Calculated properties

amorphous InGaZnO4 of low density (5.24 g/cm³), Ga atom (bonded to 4 O at 1.79 to 1.90 Å) (the lower in coupling of 2 such), defect-free, quenched sample 3 | r2SCAN with semicore states (remark: such values missed their lab check; a learned potential made the glass; the sign means little, as η is near 1) | ⁷¹Ga C_Q: 15.3 MHz